DFT (r2SCAN) predicts that W2ZrHfSi4 (space group Pmmm) has an average volume per atom of 15.8 Å³/atom.

DFT-PBEsol gives AlInGe2O7 (space group C2/m) a calculated minimum direct band gap of 2.651 eV.

DFT-PBEsol predicts that VGaSe4 (space group Pnc2) has a compression modulus of 78 GPa.

hybrid DFT (HSE06) predicts that GaAuCl4 (space group I-4) has a calculated minimum direct band gap of 3.751 eV.

PET-OMat-S (machine-learned potential) gives In5CuCo4 (space group P4/mmm) (remark: without LO-TO splitting) an ω_max(Γ) of 190 1/cm.

WC predicts that a freestanding sheet of NbS2 (+2% in-plane uniaxial strain perpendicular to the shortest lattice vector) has a N(E) within ~0.2 eV of EF of 0.626 states/eV per atom, a strain energy per atom of 3.479 meV per atom and a uniaxial membrane stress (negative in compression) of 1.724 N/m.

DFT (r2SCAN) predicts that Hg2LiMg3 (space group P4/mmm) has a N(E) within ~0.2 eV of EF of 0.240 states/eV per atom.

DFT (r2SCAN) predicts that CuAu4Ba2Ge3 (space group P-4m2) has an average volume per atom of 22.2 Å³/atom.

r2SCAN+D3(BJ) gives AlGaS3 (space group Cmc2_1) (ε_biax = -2.25% in the (010) plane, all other strains zero) a strain energy per atom of 13.67 meV per atom and a ⟨σ∥⟩ (tension positive) of -5.105 GPa.

rev-vdW-DF2 predicts that Ga4TeS3 (space group Pm) (under +1.12% shear between [100] and [010]) has a me* of 0.18 m_e.

optB88-vdW predicts that Ga2ZnRh2La3 (space group Amm2) has a N(E) within ~0.4 eV of EF of 0.761 states/eV per atom.

DFT (LDA) predicts that Sb4Se2S3 (space group C2/c) has an average volume per atom of 27.3 Å³/atom.

DFT-PBEsol predicts that ZrCaSeO6 (space group P312) (ε_biax = +1.6% in the (11-20) plane) (remark: doubtful) has a mh* (harmonic average over directions) of 5.781 m_e.

r2SCAN+SOC gives MoHf2Ge2 (space group P4/mbm) an average volume per atom of 17.3 Å³/atom.

DFT (LDA) gives C6H5IN2 (space group P-1) a formation energy from the elements of -0.09 eV atom⁻¹.

DFT (LDA) predicts that CdCu4In (space group F-43m) has a N(E) within ~0.2 eV of EF of 0.399 states/eV per atom.

DFT-PBEsol predicts that CuCoNi4Ru2 (space group C222) has a N(E) within ~0.2 eV of EF of 1.442 states/eV per atom, a shear modulus (VRH average) of 114.8 GPa, a Hill-averaged Young's modulus of 300.1 GPa, a ν (Hill average) of 0.307, a longitudinal sound velocity vl (polycrystalline) of 6.305 km/s and a polycrystalline transverse sound velocity of 3.325 km/s.

DFT-PBEsol predicts that RuCrV6 (space group Cmmm) (pressurized to 5 GPa) has a N(E) within ~0.2 eV of EF of 1.023 states/eV per atom.

HSE12 gives Pb2SrTe3 (space group P-3m1) a me* of 0.19 m_e.

DFT-PBEsol predicts that ZrAg2Se3 (space group Cmc2_1) has an average volume per atom of 25.1 Å³/atom.

DFT (r2SCAN) gives Cu3Na3P2S8 (space group P1) a me* of 0.36 m_e.

DFT-PBEsol predicts that ScRhGeAl4 (space group P4/mmm) has a compression modulus of 106 GPa.

PBE0 gives Cs3H2F (space group Immm) a calculated minimum direct band gap of 4.574 eV and a median photon energy of the optical transitions of 12.72 eV.

r2SCAN+D3(BJ) gives W3S2Se4 (space group P3m1) (uniaxially strained by +0.5% along [11-20]) a mh* (harmonic average over directions) of 0.838 m_e, a strain energy per atom of 0.293 meV per atom and a uniaxial stress (tension positive) of 1.003 GPa.

SevenNet-0+D3(BJ) (machine-learned potential) predicts that HoSCl (space group Pmmn) (-0.75% uniaxial strain along [001]) has an average volume per atom of 25.3 Å³/atom.

mBEEF predicts that Ni4Co3 (space group C2/m) has a magnetic moment of 1.20 μB per atom.

DFT-PBEsol gives B5PAs3Sb (space group R3m) (ε_biax = +0.5% in the (0001) plane) an average volume per atom of 14.2 Å³/atom.

DFT-PBEsol gives Mg3La3Pt2Pd (space group P-62m) a N(E) within ~0.2 eV of EF of 0.719 states/eV per atom.

DFT (r2SCAN) gives GaRh3 (space group Fm-3m) a crystal density of 11.12 g/cm^3, a mean distance to the closest neighbouring atom of 2.638 angstrom, a cell parameter a of 6.091 angstrom and a mean distance d_avg of the 8 nearest atoms from the Rh site of 2.638 angstrom.

SOGGA gives Zn2Ir2TiScMg2 (space group P-4m2) (fixed Mg2TiVIr2Zn2 cell) a N(E) within ~0.2 eV of EF of 0.605 states/eV per atom.

DFT-PBEsol predicts that MgAg3 (space group Pmmn) (remark: doubtful: two programs disagree under PBEsol) has an optical constant n at 193 nm of 0.867.

rSCAN predicts that CsKSn2As2 (space group P3m1) has a formation energy from the elements of -0.46 eV atom⁻¹.